amorphous In-Ga mixed oxide with a molar In-to-Ga ratio of 1:5, O atom (bonded to 3 Ga; 3.50 Å from the defect) at interstitial H (charge +1; as a hydroxyl; nearest metals Ga at 2.3 Å, Ga at 2.6 Å, Ga at 2.6 Å, Ga at 2.7 Å and Ga at 2.9 Å) | r²SCAN (remark: such values missed their lab check; a learned potential made the glass) | C_Q(¹⁷O): 6.58 MHz | quadrupolar asymmetry: 0.12
amorphous Ga-Zn mixed oxide with a molar Ga-to-Zn ratio of 1:1, O atom (bonded to 1 Ga and 3 Zn; 2.98 Å from the defect) at interstitial H (charge -1; as H on metal; nearest metals Zn at 1.6 Å, Ga at 2.6 Å, Zn at 2.6 Å, Zn at 3.0 Å and Ga at 3.1 Å) | HSE06 on r2SCAN geometries (remark: such values missed their lab check; a learned potential made the glass; usually not the lowest form at this charge) | C_Q(¹⁷O): -2.22 MHz
amorphous In-Zn mixed oxide with a molar In-to-Zn ratio of 5:1, O atom (bonded to 3 In; to 4 In without the defect; 3.07 Å from the defect) at an O vacancy (charge +2; the missing O was bonded to 3 In; nearest metals In at 2.0 Å, In at 2.3 Å, In at 2.7 Å, In at 3.2 Å and In at 3.3 Å) | LAK on r2SCAN geometries (remark: such values missed their lab check; a learned potential made the glass; the sign means little, as η is near 1) | C_Q(¹⁷O): 1.97 MHz
amorphous 1:2:1 indium-gallium-zinc oxide, O atom (bonded to 1 In, 1 Ga and 1 Zn at 1.81 to 2.12 Å), defect-free, melt-quenched sample 1 | HSE06 on r2SCAN geometries (remark: such values missed their lab check; a learned potential made the glass) | C_Q(¹⁷O): 5.27 MHz
amorphous 1:1:2 indium-gallium-zinc oxide, O atom (bonded to 1 In, 1 Ga and 2 Zn; 3.35 Å from the defect) at an O vacancy (charge 0; the missing O was bonded to 1 Ga and 3 Zn; nearest metals Ga at 1.4 Å, Zn at 1.7 Å, Zn at 2.0 Å, Zn at 2.2 Å and In at 2.9 Å) | LAK on r2SCAN geometries (remark: such values missed their lab check; a learned potential made the glass) | C_Q(¹⁷O): 1.62 MHz
amorphous In-Zn mixed oxide with a molar In-to-Zn ratio of 1:2, O atom (bonded to 2 In and 2 Zn; 3.31 Å from the defect) at interstitial H (charge -1; as a hydroxyl; nearest metals In at 2.6 Å, Zn at 2.7 Å, In at 2.8 Å, Zn at 2.8 Å and Zn at 2.9 Å) | HSE06 on r2SCAN geometries (remark: such values missed their lab check; a learned potential made the glass; metals trap two of the electrons, and in HSE06 such forms are almost never as stable as charge +1; includes a lasting rearrangement of the glass) | C_Q(¹⁷O): -1.98 MHz
InGaZnO4 in the amorphous phase, O atom (bonded to 1 In and 3 Zn; 3.26 Å from the defect) at interstitial H (charge -1; as a hydroxyl; nearest metals Zn at 2.3 Å, In at 2.4 Å, Zn at 2.4 Å, Zn at 2.5 Å and Zn at 2.8 Å) | r²SCAN (remark: such values missed their lab check; a learned potential made the glass; it may ionize in a larger cell; metals trap two of the electrons, and in HSE06 such forms are almost never as stable as charge +1; includes a lasting rearrangement of the glass; the sign means little, as η is near 1) | C_Q(¹⁷O): 2.55 MHz | quadrupolar asymmetry: 0.94
amorphous In-Ga-Zn oxide (In:Ga:Zn = 4:2:3), O atom (bonded to 2 Ga and 1 Zn; to 2 Ga and 2 Zn without the defect; 1.96 Å from the defect) at interstitial H (charge +1; as a hydroxyl; nearest metals Ga at 2.4 Å, Zn at 2.5 Å, In at 2.5 Å, Zn at 2.7 Å and In at 2.7 Å) | HSE06 on r2SCAN geometries (remark: such values missed their lab check; a learned potential made the glass) | C_Q(¹⁷O): 3.94 MHz